Computed values

We ran ωB97M-V//ωB97X-D3(BJ) on the fragmentation of gaseous MoS2⁺ to MoS⁺ and a neutral S atom (remark: not checked against measurements) and found that its dissociation energy at 0 K is 3.72 eV. We ran r2SCAN ΔSCF on r2SCAN+rVV10 geometries on a surface Zr atom (bonded to 6 O, and to O of the adsorbate; 1.6 Å below the adsorbate-free surface's top heavy atom; one of 2 alike) beside intact adsorbed acetylacetone (enol) on ZrO2(-111) (monoclinic, hydroxylated, bridging OH at 4.5 nm⁻²) (surface coverage 0.75 nm⁻²) (remark: its lab check passed, but had no case like this; at best metastable, as a reacted form is lower; a bond of the surface opens; less sure for a transition metal in a compound) and found that its Zr 3d5/2 BE shift from the substrate signal is -0.24 eV, its initial-state component of the Zr 3d5/2 binding energy shift with respect to the substrate line is -0.33 eV and its relaxation contribution to the Zr 3d5/2 chemical shift with respect to the substrate peak is 0.09 eV. When the tetragonal (P42/nmc) phase of HfO2 doped with B on 12.5% of cation sites, with 3.12% of the O sites vacant for charge compensation (zero stress, one Hf28B4O62 special quasirandom structure (SQS)) is calculated with LDA (remark: the same calculation in r2SCAN+rVV10 missed its lab check; the tetragonal cell is distorted, and is tetragonal only on average), the E − E_Pca2_1 is 52.5 meV per formula unit. We ran optB88-vdW//rev-vdW-DF2 on the reaction CHCHC* → CHC* + CH* on Ir(111) (remark: not checked against measurements) and found that its reaction energy at infinite separation of the adsorbed species is 0.05 eV. We ran HSE on F occupying the oxygen site in amorphous 2:1:1 In-Ga-Zn oxide (site: O, original bonds: O–In 2.02 Å, O–In 2.06 Å, O–In 2.12 Å) (remark: a learned potential made the glass; not checked against measurements; one site in one model) and found that its O vacancy filling energy relative to ½F2 (q = 0 empty, q = +1 filled, E_F at the CBM, negative if exothermic) is -3.97 eV and its O vacancy filling energy relative to ½F2 (q = +2 empty, q = +1 filled, E_F at the CBM, negative if exothermic) is -4.48 eV. We ran B2GP-PLYP-D3(BJ)//ωB97X-D3(BJ) on the gas-phase dissociation AsH2(SMe) → AsH(SMe) + H (remark: not checked against measurements) and found that its BDE at 0 K is 2.75 eV. We ran transition-state theory on r2SCAN+rVV10 (no better than guessing on published processes) on the initial uptake of (2,4-dimethylpentadienyl)(ethylcyclopentadienyl)ruthenium after the inhibitor bis(dimethylamino)dimethylsilane (100 Pa; a layer with a one-molecule gap in each cell wherever it stays) on bare (100)-oriented TiN relative to amorphous Si3N4 with surface group densities of 4.3 nm⁻² for NH2 and 4.3 nm⁻² for NH (precursor supplied at 10 Pa) (remark: this method missed its lab check on sticking probabilities; first steps on ideal surfaces, not a film's selectivity; one patch of a glass that a learned potential made; the slab has a lower form; this approach missed its lab check on selectivity; uptake on Si3N4 may be too low; uptake on TiN(100) is rough) and found that its log10 of the uptake rate on TiN(100) over that on Si3N4 at 250 °C is -3.0. When an O atom (bonded to 2 In and 1 Ga; 2.26 Å from the defect) at an O vacancy (charge +2; the missing O was bonded to 2 In, 1 Ga and 1 Zn; nearest metals Ga at 1.7 Å, Zn at 2.1 Å, In at 2.4 Å, In at 2.5 Å and In at 3.5 Å) in amorphous mixed oxide of indium, gallium and zinc in the atomic proportions 2:3:1 is calculated with r²SCAN (remark: such values missed their lab check; a learned potential made the glass; includes a lasting rearrangement of the glass), the C_Q(¹⁷O) is 5.79 MHz and the η (EFG) is 0.27. When substitutional H (H_Si) in the off-centre configuration in Mo3Si in Pm-3n, #223 is calculated with r²SCAN (remark: not checked against measurements), the ΔE_f relative to the most stable H site (Mo-rich limit set by E_f = 0 for a native defect) is 0.21 eV, the ΔE_f relative to the most stable H site (Si-rich limit set by E_f = 0 for a native defect) is 3.14 eV and the relative formation energy of H (most stable site = 0) at chemical potentials midway between the two limits is 1.67 eV. When rutile TiO2 with 2 Ga_Ti and 1 V_O per 8-f.u. cell (lowest-energy configuration found, (110) film under -2% biaxial strain, space group Cm, ideal rutile axes with a ≤ b, single domain at 0 K and constant strain) is calculated with LDA (remark: the same calculation in r2SCAN+rVV10 missed its lab check; for one orientation of the dopants; the cell is polar, so this may be a frozen ferroelectric's response; undoped rutile TiO2 comes out much too soft), the avg. static dielectric constant κ is 67.9, the static ε_r perpendicular to the film surface is 129, the zero-frequency relative permittivity along a is 84.2, the static κ along the b axis is 84.2 and the static permittivity parallel to the c axis is 35.4. We ran r²SCAN on the point defect Li_{i} in fluorite CaF2 (lowest-energy state along the hop path) (remark: not checked against measurements) and found that its relaxation volume ΔV_rel of the +1 charge state, Fermi energy at the valence band edge is 4.2 Å^3 and its relaxation volume ΔV_rel of the +1 charge state, Fermi energy at the conduction band edge is 14.9 Å^3. When the point defect F_{i} in zinc-blende GaP is calculated with r²SCAN, the nearest-neighbour distance d_NN of F (neighbour: P), charge +1 is 1.74 Å.